Calculated properties

LaAlO₃ with an amorphous structure, reaction La-O + H2 → La-H + H-O of one molecule with one La-O bond, one 2.79 Å bond, chosen for its low-lying saddle point, between the attacked La (bonded to 6 O) and the leaving O (bonded to 4 La, at 87°, 127° and 130° to the bond) by PBE0-D3(BJ) on r2SCAN+rVV10 geometries (remark: not checked against measurements; a learned potential made the glass; the search is unsure in glasses with a metal) -> relative energy ΔE of the reactant complex (free gas + empty glass = 0) -0.08 eV
gaseous P(SH)2, name: bis(sulfanyl)phosphorus by binary-encounter-Bethe (BEB) theory on G0W0 levels//ωB97X-D3(BJ) (remark: this method missed its lab check) -> peak electron-impact total ionization cross section (TICS) 12.6 Å²
the gas-phase protolysis W(OH)3Cl2 + H2O → W(OH)4Cl + HCl by r2SCAN-D4//ωB97X-D3(BJ) (remark: the same calculation in ωB97M-V missed its lab check on transition metals' reaction enthalpies; strong spin-orbit coupling is left out) -> 298 K reaction enthalpy 13.8 kJ/mol
one strontium atom on an unsupported, defect-free monolayer of 1T-HfS₂, landing site, 48 atoms in the sheet supercell by r2SCAN+rVV10 (remark: the spin state depends on the k-mesh) -> highest occupied eigenvalue aligned to the electrostatic vacuum potential on the atom's side -3.69 eV, E_LUMO − E_vac (atom side) -3.59 eV
a single Mn adatom on Rh(111) under 1.5% of biaxial tension by transition-state theory on PBEsol (remark: not checked against measurements; only a scale, as the barrier is under 3 kT) -> hopping rate per path in the easiest direction at 400 °C 1.6e+11 s⁻¹
the gas-phase ligand exchange TiHCl3 + AlH3 → TiH2Cl2 + AlH2Cl by CCSD(T)//ωB97X-D3(BJ) (remark: not checked against measurements) -> 298 K reaction enthalpy 38.4 kJ/mol
bimolecular gas-phase exchange InCl₃ + GeH₄ → InHCl₂ + GeH₃Cl by transition-state theory with Eckart tunneling on CCSD(T)//ωB97X-D3(BJ) (remark: not checked against measurements; its basis overbinds saddles with such heavy atoms, so the barrier is probably too low) -> log₁₀ of the rate coefficient in cm³ molecule⁻¹ s⁻¹ at 100 °C in the high-pressure limit -25.0, log₁₀ of the rate coefficient in cm³ molecule⁻¹ s⁻¹ at 200 °C in the high-pressure limit -22.4, log₁₀ of the rate coefficient in cm³ molecule⁻¹ s⁻¹ at 300 °C in the high-pressure limit -20.7, log₁₀ of the rate coefficient in cm³ molecule⁻¹ s⁻¹ at 400 °C in the high-pressure limit -19.4
ZrF₄(100) in the β phase, ligand transfer F* + Al(C2H5)3 → C2H5* + AlF(C2H5)2, which hands C2H5 to a top Zr atom (originally bonded to 6 F), 1.54 nm² supercell by ωB97M-V//r2SCAN+rVV10 (remark: not checked against measurements) -> E_ads of the reactant prior to reaction (more negative = stronger binding) -0.95 eV, E(adsorbed products) − E(separated reactants) -1.87 eV, ΔEr between separated reactants and separated products, surface in its lowest-lying structure found -0.10 eV
nitrogen substituting for oxygen near the interface of amorphous HfO₂ on amorphous InGaZn₄O₇, interface 2, depth 0.7 Å into a-HfO₂, 3 hafnium neighbors by DFT-HSE06 (remark: one site in one model; one charge is only metastable; the defect moves or rebonds away from this site; includes a wider rearrangement of the stack; not converged with the cell's size; its depth differs with its charge; this method missed its lab check; includes rebonding) -> vertical charge transition level above the VBM of amorphous InGaZn₄O₇ (charge +3 → +4) 0.24 eV, mass-weighted displacement ΔQ between charge states +4 and +3 20.8 amu^½ Å
wurtzite BeO, defect pair of a fluorine-for-oxygen substitution and a fluorine-for-oxygen substitution, charge -2, atom: Be with 2 O at 1.74 to 1.83 Å, 2 Be at 2.05 to 2.20 Å and 1 F at 2.12 Å, 1.2 Å from the defect by r2SCAN ΔSCF (remark: such values missed their lab check, which had only other elements; functionals differ on Be's initial-state shifts) -> initial-state contribution to the Be 1s core-level shift relative to the perfect crystal -1.45 eV, final-state term of the Be 1s CLS (referenced to the defect-free bulk) -1.41 eV
β-Si3N4(0001) with 6.0 NH2 and 6.0 NH per nm², reaction N-WF3(NH2)2* + NH3 → N-WF2(NH2)3* + HF (co-reactant's ligand exchange; following N-H* + WF6 → N-WF5* + HF and then N-WF5* + NH3 → N-WF4(NH2)* + HF and then N-WF4(NH2)* + NH3 → N-WF3(NH2)2* + HF; the grafted W is bonded to one N of the surface; one surface proton has also moved), 1.50 nm² cell by HSE06-D3(BJ)//r2SCAN+rVV10 with a ωB97M-V cluster correction (remark: not checked against measurements; includes a rearrangement of the surface; other bonds change too) -> E(pre-reaction complex) − E(surface) − E(gas-phase reactant) -0.47 eV
amorphous In-Ga-Zn oxide (In:Ga:Zn = 4:2:3), H on metal at an O vacancy holding one H (charge -1; with two electrons trapped on metals) by LAK on r2SCAN geometries (remark: such values missed their lab check, which had only other elements; a learned potential made the glass; most sites may ionize in a larger cell; some sites include a lasting rearrangement of the glass; most sites are probably less stable than at charge +1) -> size of the quadrupole coupling C_Q of ²H, mean over the 3 sites where it's bonded to 1 In and 1 Zn 0.067 MHz
a-GaZnO (Ga:Zn = 1:1), Ga atom (neighbours O at 1.89, 1.96, 2.10, 2.17 and 2.27 Å; H at 1.63 Å; nearest metal Ga at 2.97 Å; 1.63 Å from the defect) at interstitial H (charge -1; as H on metal; nearest metals Ga at 1.6 Å, Zn at 2.2 Å, Ga at 2.5 Å, Zn at 2.9 Å and Zn at 3.0 Å) by LAK ΔSCF on r2SCAN geometries (remark: not checked against measurements; a learned potential made the glass; usually not the lowest form at this charge; without the cell's charged background, about 0.2 eV higher per unit of positive charge) -> Ga 2p core-level shift (CLS) from the mean Ga binding energy in the pristine film -0.21 eV
H at the Σ3 (111)[1-10] symmetric tilt grain boundary (coherent twin) in fcc Al, interstitial, 7.24 solute atoms per nm² by LAK + Landauer transport (remark: the same calculation in r2SCAN missed its lab check on pure metals' clean boundaries; the solute hardly binds there; the solute's site lies off the boundary plane; may not be converged) -> ΔγGB (specific resistance change from the clean GB) 0.195 fΩ m², Sharvin-corrected specific resistance 0.330 fΩ m², mean electron reflection probability 31.2 %, conductance per area from the Landauer formula 0.9446 ×10¹⁵ S/m²
RhSi [Pnma], In migration by the vacancy mechanism, on Si's site, paired with a vacancy of Si, axes b < a < c by PBEsol on r2SCAN geometries (remark: the same calculation in r2SCAN missed its lab check) -> Ea for diffusion at constant cv 0.95 eV
gas-phase protolysis Ir(EtCp)(CO)2 + HCOOH → Ir(HCOO)(CO)2 + EtCpH, EtCpH: 1-ethylcyclopentadiene by r2SCAN-D4//ωB97X-D3(BJ) (remark: the same calculation in ωB97M-V missed its lab check on transition metals' reaction enthalpies) -> 298 K reaction enthalpy 54.1 kJ/mol
AlN(101̄0) surface terminated by one NH₂ per top-layer Al and one H per top-layer N, reaction N-H* + N-Ga(NH2)2* → (N)2Ga(NH2)* + NH3 (condensation; following N-H* + GaMe3 → N-GaMe2* + CH4 and then N-GaMe2* + NH3 → N-GaMe(NH2)* + CH4 and then N-GaMe(NH2)* + NH3 → N-Ga(NH2)2* + CH4; the grafted Ga is bonded to one N and one NH2 of the surface), 0.93 nm² supercell by HSE06-D3(BJ)//r2SCAN+rVV10 (remark: not checked against measurements) -> ΔE to the non-interacting products (reaction energy) 1.96 eV, E_rxn to the isolated products, best site sampled 1.57 eV, ΔE_rxn (adsorbed products, before desorption) 0.44 eV, desorption energy of the volatile product 1.52 eV
Si(100)-(2×1), with one F on each dimer atom, etch step (*Si)GeF3 → *SiF + GeF2(g) (GeF2 leaving; once the site has reacted with 2 F2; Ge in place of the reacting Si atom), 1.18 nm² cell by r2SCAN+rVV10 (remark: this method missed its lab check on barriers) -> reaction barrier 1.17 eV
bare Cu(111), band of the skeletal bend at N bonded to two C and two Cu (mixed with the rock of CH3 bonded to N; the higher in wavenumber of 2 such; one mode per cell) at the reacting site after the step SiMe3(NMe2) → SiMe3* + NMe2*, 0.9 nm² cell by DFT-PBEsol (remark: not checked against measurements; the product may have lower forms) -> per-cell infrared absorption intensity for light polarized normal to the surface 0.1 km/mol
the reaction CCOH* → CCO* + H* on Al/Ru-terminated RuAl(110) by rev-vdW-DF2 (remark: not checked against measurements) -> reaction energy E_rxn, non-interacting separate adsorbates -0.75 eV
gaseous Ru(NH2)(hfac)(CO)2, name: amidodicarbonyl(hexafluoroacetylacetonato)ruthenium by ωB97M-V without VV10//ωB97X-D3(BJ) -> magnitude of the dipole moment 1.65 D
a-InZnO (In:Zn = 1:1), O atom (bonded to 1 In and 3 Zn; 2.96 Å from the defect) at an O vacancy holding one H (charge -1; as H on metal; the missing O was bonded to 3 In; nearest metals In at 2.1 Å, In at 2.2 Å, In at 2.3 Å, Zn at 3.1 Å and Zn at 3.2 Å) by DFT-r2SCAN (remark: such values missed their lab check; a learned potential made the glass; it may ionize in a larger cell; metals trap two of the electrons, and in HSE06 such forms are almost never as stable as charge +1) -> NQCC C_Q for ¹⁷O -1.44 MHz, quadrupolar asymmetry parameter ηQ 0.25
HfZrO4 [Pc], Sr on Hf's site next to Ti on Hf's site, polar orthorhombic phase, Hf and Zr in alternate (001) planes, charge -1, spin 1/2, about C1 symmetry, nucleus: Hf with 7 O at 2.04 to 2.27 Å, 3.14 Å from the atom with the most spin by DFT-HSE06 (remark: this charge is never the stable one) -> local spin population from Voronoi analysis -0.004 electrons, integrated d spin density inside the atomic PAW sphere -0.003 electrons
gas-phase reaction Fe(CO)4(NCMe) → Fe(CO)3(NCMe) + CO, NCMe: acetonitrile by ωB97M-V//PBE0-D3(BJ) (remark: this method missed its lab check; unsure, as CCSD(T) disagrees; a ground state's spin is unsure) -> Gibbs free energy change of the reaction at 500 K and 1 bar 2 kJ/mol, Gibbs free energy change of the reaction at 700 K and 1 bar -36 kJ/mol
Si on Hf's site near the interface of amorphous HfO2 on amorphous InGaZnO4, 2.6 Å into the amorphous HfO2 from interface 1 by DFT-r2SCAN (remark: one site in one model; includes a wider rearrangement of the stack; involves a charge at which the stack's own anions bond to each other; the same calculation in HSE06 missed its lab check) -> (+2/0) charge transition level above the VBM of amorphous InGaZnO₄ 0.82 eV
bare wurtzite ZnO(10-10), ordered monolayer of the thiol C12H10S (R-SH → RS* + H*, R = biphenyl-4-yl, H* on a surface anion), 2.39 molecules per nm², 2 per cell by optB88-vdW on rev-vdW-DF2 geometries (remark: not checked against measurements) -> ΔE_rxn per molecule (vs uncoated surface + gas, negative if favourable) -2.91 eV
pristine anatase TiO₂(001), etch step CH2F2(g) → CH2 (on 2 O) + 2 F (each on 1 Ti), with the surface's Ti-O and Ti-O parted (CH2F2 breaking its C-F bond), 1.28 nm² supercell by r2SCAN+rVV10 (remark: the surface is metastable, as it has a lower form) -> qTS(Ti) of the reacting atom (Bader) 2.31 e, qTS(O) of the reacting atom (Bader) -0.95 e, qTS(C) of the reacting atom (Bader) 0.89 e, qTS(F) of the reacting atom (Bader) -0.63 e
one Br atom on free-standing graphene with a single C vacancy whose 3 rim atoms are replaced by N, atom at the site where it lands by r2SCAN+rVV10 -> distance d from the membrane midplane 2.40 Å, Br Bader charge -0.23 e, atomic magnetic moment of Br, integrated over the PAW sphere 0.00 μ_B, distance from the guest Br to the nearest C atom in the sheet 2.18 Å, maximum displacement magnitude u_max among sheet atoms 0.60 Å, net spin magnetic moment μs 0.00 μ_B
4H-SiC [P63mc], vanadium (V, which isn't a vacancy) on Si's site, 4H polytype, charge -1, spin 1, on the quasi-cubic site of Si, about C3v symmetry, nucleus: Si with 4 C at 1.88 to 1.90 Å, 4.39 Å from the atom with the most spin, mean of 3 alike by DD-PBE0 on HSE06 geometries -> local spin population from Voronoi analysis 0.000 electrons
gaseous HfCp2(OMe)2, name: bis(cyclopentadienyl)dimethoxohafnium by G0W0@ωB97X-D3(BJ)//ωB97X-D3(BJ) (remark: not checked against measurements) -> ionization energy of occupied level 7, counted from the highest, degenerate levels grouped 13.1 eV, ionization energy of occupied level 8, counted from the highest, degenerate levels grouped 13.6 eV, ionization energy of occupied level 9, counted from the highest, degenerate levels grouped 13.7 eV, ionization energy of occupied level 10, counted from the highest, degenerate levels grouped 14.4 eV, ionization energy of occupied level 11, counted from the highest, degenerate levels grouped 14.6 eV, ionization energy of occupied level 12, counted from the highest, degenerate levels grouped 14.9 eV
Pbcn-phase Hf₀.₅Zr₀.₅O₂, in-plane cell vectors of the polar phase's (011) plane scaled by +2% biaxial strain, own orientation of lowest energy, one special quasi-random Hf₁₆Zr₁₆O₆₄ cell by r2SCAN+rVV10 -> volume per cation site 36.51 Å3, σin-plane, mean (+ tensile, − compressive) -1.8 GPa
C [Fd3̄m], defect pair of a native carbon interstitial and a substitutional arsenic impurity, charge 0, spin 1/2, about Cs symmetry, nucleus: C with 4 C at 1.45 to 1.58 Å, 2.22 Å from the atom with the most spin, mean of 2 alike by r2SCAN on HSE06 geometries (remark: its atoms moved far from the named sites) -> local spin population from Voronoi analysis 0.042 electrons